DFT results

Compound	Symmetry	Functional	Result
BiIrO₄	#14	r²SCAN	mean Bader charge (Bi) 2.10 e; mean Bader charge (Ir) 2.00 e; mean Bader charge (O) -1.02 e
CsCu5Se3	Pmma	r²SCAN	mean Bader charge (Cs) 0.81 e; mean Bader charge (Cu) 0.29 e; mean Bader charge (Se) -0.76 e
YAg₅	#216	r²SCAN	mean Bader charge (Y) 1.75 e; mean Bader charge (Ag) -0.35 e
Ag₂MgF₈	#14	r²SCAN	mean Bader charge (Ag) 1.57 e; mean Bader charge (Mg) 1.80 e; mean Bader charge (F) -0.62 e
Na₄SrHg₃F₁₂	#204	r²SCAN	mean Bader charge (Na) 0.89 e; mean Bader charge (Sr) 1.76 e; mean Bader charge (Hg) 1.27 e; mean Bader charge (F) -0.76 e
Ba₂Sb₃	#14	r2SCAN+rVV10	mean Bader charge (Ba) 1.29 e; mean Bader charge (Sb) -0.86 e
BaSn₂IF₅	#51	r²SCAN	mean Bader charge (Ba) 1.73 e; mean Bader charge (Sn) 1.51 e; mean Bader charge (I) -0.67 e; mean Bader charge (F) -0.81 e
SrGdCuTeSe₂	#63	r2SCAN+rVV10	mean Bader charge (Sr) 1.51 e; mean Bader charge (Gd) 1.81 e; mean Bader charge (Cu) 0.19 e; mean Bader charge (Te) -1.07 e; mean Bader charge (Se) -1.22 e
Cd5(PO4)3Cl	P63/m	r²SCAN	mean Bader charge (Cd) 1.43 e; mean Bader charge (P) 3.86 e; mean Bader charge (O) -1.51 e; mean Bader charge (Cl) -0.61 e
La4Zn7Ge6	C2/m	r²SCAN	mean Bader charge (La) 1.41 e; mean Bader charge (Zn) 0.07 e; mean Bader charge (Ge) -1.02 e
CuAu₆	#166	r²SCAN	mean Bader charge (Cu) 0.42 e; mean Bader charge (Au) -0.07 e
Rb₃CoRh₂Se₆	#12	r²SCAN	mean Bader charge (Rb) 0.76 e; mean Bader charge (Co) 0.66 e; mean Bader charge (Rh) 0.36 e; mean Bader charge (Se) -0.61 e
C8H4F3N	P21/c	r2SCAN+rVV10	mean Bader charge (C) 0.36 e; mean Bader charge (H) 0.11 e; mean Bader charge (N) -1.27 e; mean Bader charge (F) -0.68 e
TlI	Cmcm	r2SCAN+rVV10	mean Bader charge (Tl) 0.58 e; mean Bader charge (I) -0.58 e
Sm₂H₄S	#166	r²SCAN	mean Bader charge (Sm) 1.89 e; mean Bader charge (H) -0.62 e; mean Bader charge (S) -1.30 e
HfIrGa	#62	r²SCAN	mean Bader charge (Hf) 1.76 e; mean Bader charge (Ir) -1.99 e; mean Bader charge (Ga) 0.23 e
magnesium sesquicarbide (Mg₂C₃)	#12	r²SCAN	mean Bader charge (Mg) 1.70 e; mean Bader charge (C) -1.13 e
Sr₄AgIn₁₂	#229	r²SCAN	mean Bader charge (Sr) 1.30 e; mean Bader charge (Ag) -0.52 e; mean Bader charge (In) -0.39 e
cobalt manganite (CoMn₂O₄)	#1	r2SCAN+U	mean Bader charge (Co) 1.43 e; mean Bader charge (Mn) 1.78 e; mean Bader charge (O) -1.25 e
CsNaHgTe2	I-4m2	r2SCAN+rVV10	mean Bader charge (Cs) 0.78 e; mean Bader charge (Na) 0.82 e; mean Bader charge (Hg) 0.04 e; mean Bader charge (Te) -0.82 e
NaTiVTe4	P1	r2SCAN+rVV10	mean Bader charge (Na) 0.85 e; mean Bader charge (Ti) 1.50 e; mean Bader charge (V) 1.14 e; mean Bader charge (Te) -0.87 e
AgPbPuO5	C2/c	r2SCAN+U	mean Bader charge (Ag) 0.74 e; mean Bader charge (Pb) 1.49 e; mean Bader charge (Pu) 2.73 e; mean Bader charge (O) -0.99 e
LaInGe	#156	r²SCAN	mean Bader charge (La) 1.44 e; mean Bader charge (In) -0.37 e; mean Bader charge (Ge) -1.08 e
CsBa₂PaS₅	#71	r2SCAN+rVV10	mean Bader charge (Cs) 0.83 e; mean Bader charge (Ba) 1.50 e; mean Bader charge (Pa) 2.33 e; mean Bader charge (S) -1.23 e